Task: estimate the HSE12s result for Sn3Si2 in Imm2, no. 44 (ε_[010] = -1%, uniaxial).
Answer: E_strain 0.956 meV/atom and uniaxial stress σ (positive in tension) -1.075 GPa

Q: What does DFT-PBEsol give for SnSi3 in R-3m, no. 166 (-1.5% (0001) biaxial strain) (remark: without LO-TO splitting)?
A: The ω_max(Γ) is 478 cm^-1.

Task: estimate the DFT-PBEsol result for Mg2ZnCaO4 in Pmm2, no. 25 (remark: doubtful: two programs disagree under PBEsol).
Answer: static dielectric constant κ 37

Task: estimate the SCAN+rVV10 result for Ti2ZrHfS8 in P3m1, no. 156.
Answer: formation energy from the elements -1.7 eV atom⁻¹

Q: What does DFT-PBEsol give for Al7P2As3Sb2 in R3m, no. 160?
A: The V/N is 24 A^3/atom.

Q: What does DFT-HSE06 give for BiBaO2I in I4mm, no. 107?
A: The calculated band gap is 2.9 eV.

Task: estimate the HISS result for tetragonal zircon BiVO4 in I41/amd (+1.5% biaxial strain in the (001) plane).
Answer: lowest zone-center optical phonon frequency (negative if imaginary) -38.78 cm^-1

Task: estimate the DFT-r2SCAN result for AlAuHf in P-6m2, no. 187.
Answer: formation energy from the elements -0.6 eV atom⁻¹